Calculated properties

bare Ru(0001), reaction CoCp2 → C10H9Co* + H* (by C-H scission; CoCp2 = bis(cyclopentadienyl)cobalt) at a full inhibitor layer of acetylacetone (enol) (bound by Hacac → C5H7O2* + ½ H2; 2.5 per nm²), less one molecule per cell,, 1.57 nm² cell by r²SCAN+rVV10 => net Bader charge of the reacting Ru atom at the TS 0.10 e, net Bader charge of the reacting C atom at the TS -0.17 e, net Bader charge of the reacting H atom at the TS -0.01 e
clean Cu(111), reaction C5H9O2* → C5H9O* + O* at a full inhibitor layer of pivalic acid (bound by tBuCOOH → C5H9O2* + ½ H2; 3.4 per nm²), 1.48 nm² cell by RPBE//r²SCAN+rVV10 (remark: r2SCAN+rVV10 missed its lab check on layers' densities and losses; other bonds change too; the products may lie far above their lowest places) => ΔE_rxn (adsorbed products) 2.17 eV
amorphous SiO2 with 4.1 OH per nm², reaction Si(OH)(OtBu)3 → C12H27O4Si* + H* (by O-H scission, and then H2O leaves to the gas; Si(OH)(OtBu)3 = tris(tert-butoxy)(hydroxy)silane) at a full inhibitor layer of (dimethylamino)trimethylsilane (bound by SiMe3(NMe2) + H* → SiC3H9* + C2H7N; 2.8 per nm²), 1.45 nm² cell, gas at 10 Pa by transition-state theory on HSE06-D3(BJ)//r²SCAN+rVV10 (remark: not checked against measurements; a higher saddle may lie on the way; an unconfirmed saddle; one patch of a glass that a learned potential made; the slab has a lower form; with estimated vibrations) => log₁₀ of the net reaction rate per surface site (s⁻¹) at 150 °C, side reactions ignored -30.6, log₁₀ of the net reaction rate per surface site (s⁻¹) at 250 °C, side reactions ignored -25.4, log₁₀ of the net reaction rate per surface site (s⁻¹) at 350 °C, side reactions ignored -21.9
clean TiN(100) surface, reaction HfCl4 → HfCl3* + Cl* at a full inhibitor layer of butanal (bound by butanal → C4H7O* + ½ H2; 5.6 per nm²), less one molecule per cell,, 1.78 nm² cell, gas at 10 Pa by transition-state theory on optB88-vdW//r²SCAN+rVV10 (remark: not checked against measurements; from a constrained structure, not a true saddle; other bonds change too; the top may be a constrained point on the way into the layer; with estimated vibrations) => log10 of the rate constant from the adsorbed state in s⁻¹ at 250 °C 6.6